DFT results

Task: estimate the r2SCAN result for a SrMg2Sb2(10-11) slab (P-3m1, No. 164).
Answer: ionization potential 4.01 eV

Q: What does r2SCAN give for a ZnBeGe2N4(102) slab (I-42m, No. 121)?
A: The ionization potential is 6.05 eV.

Q: What does r2SCAN+rVV10 give for a Bi2GeO5(310) slab (Cmc2_1, No. 36)?
A: The ionization potential is 6.41 eV.

Q: What does r2SCAN+rVV10 give for the (011) surface of C11H15BF2 (P-1)?
A: The ionization potential is 5.53 eV.

Q: What does r2SCAN give for a GdBO3(010) slab (C2/c, No. 15)?
A: The ionization potential is 6.24 eV.

Task: estimate the r2SCAN result for a Li2AgF5(100) slab (C2/c, No. 15).
Answer: ionization potential 7.81 eV

Q: What does r2SCAN give for an AlI3(001) slab (C2/m, No. 12)?
A: The ionization potential is 6.66 eV.

Task: estimate the r2SCAN result for a Cu2GeSe2S(100) slab (Cmc2_1, No. 36).
Answer: ionization potential 4.93 eV

Task: estimate the r2SCAN result for a Si3As4(100) slab (P-43m, No. 215).
Answer: ionization potential 5.14 eV

Task: estimate the r2SCAN+rVV10 result for the (100) surface of K4Sr(CN2)3 (Im-3m).
Answer: ionization potential 2.12 eV

Task: estimate the r2SCAN+rVV10 result for a SrCaMgP2(130) slab (Cmc2_1, No. 36).
Answer: ionization potential 3.29 eV

Q: What does r2SCAN give for a CsMgI3(10-10) slab (P6_3/mmc, No. 194)?
A: The ionization potential is 5.54 eV.

Task: estimate the r2SCAN+U result for a K4MnF6(11-20) slab (R-3c, No. 167).
Answer: ionization potential 3.84 eV

Q: What does r2SCAN give for a Na2BaSiS4(110) slab (I-42m, No. 121)?
A: The ionization potential is 4.42 eV.

Task: estimate the r2SCAN+rVV10 result for the (120) surface of Cd5TeSe4 (I-4).
Answer: ionization potential 5.84 eV

Task: estimate the r2SCAN result for a SrTi(BO3)2(10-14) slab (R-3, No. 148).
Answer: ionization potential 6.51 eV

Q: What does r2SCAN give for a Cs2S3(110) slab (Cmc2_1, No. 36)?
A: The ionization potential is 3.53 eV.

Q: What does r2SCAN+rVV10 give for the (110) surface of TlGaSe2 (I4/mcm)?
A: The ionization potential is 4.68 eV.

Q: What does r2SCAN give for a Rb2SrCl4(110) slab (Pbam, No. 55)?
A: The ionization potential is 5.88 eV.

Task: estimate the r2SCAN+rVV10 result for the (10-10) surface of HP-Bi2O3 (P31c).
Answer: ionization potential 5.55 eV

Task: estimate the r2SCAN+rVV10 result for a CoPS(100) slab (P2_13, No. 198) (NM calculation).
Answer: ionization potential 5.37 eV

Task: estimate the r2SCAN result for the (010) surface of SrLaNiRuO6 (Pc).
Answer: ionization potential 5.19 eV

Q: What does r2SCAN give for the (100) surface of Sn4S5 (C2/m)?
A: The ionization potential is 5.19 eV.

Experimentally, CdS (P63mc) has an ionisation energy of 7.21 eV.
Task: estimate the r2SCAN+rVV10 result for the (10-10) surface of wurtzite CdS (P63mc).
Answer: ionization potential 6.21 eV